First-principles data

## FrNiInF₆ (No. 74)
r²SCAN+U shifted to the HSE06 gap results
refractive index at 589 nm (along a): 1.54
refractive index at 589 nm (along b): 1.52
refractive index at 589 nm (along c): 1.53

## Ni2RhCu2 (C2/m)
r2SCAN meta-GGA results
states at the Fermi level: 0.96 per eV per atom

## Y₆NiAs₂ (No. 189)
r2SCAN meta-GGA results
resistivity times mean free path along worst axis: 75.0 ×10⁻¹⁶ Ω m²
spin polarisation of current: 56 %

## Heusler Co₂NbGa
r2SCAN meta-GGA results
states at the Fermi level: 0.20 per eV per atom

## C₁₄H₁₄F₃NO₃ (No. 2)
r²SCAN+rVV10 results
electrons per atom (filled shells, N 2p): 3.3
band centre from the valence band top (filled shells, N 2p): -6.03 eV
electrons per atom (filled shells, F 2p): 5.1
band centre from the valence band top (filled shells, F 2p): -6.47 eV

## NiPdGa₂ (No. 4)
r2SCAN meta-GGA results
field gradient Vzz (Ni): 0.57 ×10²¹ V/m²
field gradient's asymmetry (Ni): 0.75
quadrupole coupling size (Ni): 2.25 MHz
highest NQR line (Ni): 1.23 MHz
field gradient Vzz (Pd): 1.01 ×10²¹ V/m²
field gradient's asymmetry (Pd): 0.82

## Mg₄NiCu₂ (No. 166)
r2SCAN meta-GGA results
plasma frequency: 5.67 eV
rms Fermi velocity: 7.12 ×10⁵ m/s
resistivity times mean free path: 11.6 ×10⁻¹⁶ Ω m²
lowest plasma frequency: 4.96 eV
highest plasma frequency: 5.99 eV
resistivity times mean free path along best axis: 10.7 ×10⁻¹⁶ Ω m²

## Ta2NbCo9 (R-3m)
r2SCAN meta-GGA results
formation energy: -0.06 eV per atom

## Ti₂Se₃ (No. 15)
r2SCAN meta-GGA results
volume: 20.5 Å³ per atom

## Y₂RhZn (No. 11)
r2SCAN meta-GGA results
width of hyperbolic range: 0.00 eV
mean interband ε2 from 800 to 2500 nm: 41

## Ba5Pd2Bi (I4/mcm)
r2SCAN meta-GGA results
electrons outside the atoms per formula unit: 0.06

## GaCrWO6 (P42nm)
r²SCAN+U results
mean electron effective mass: 2.40 electron masses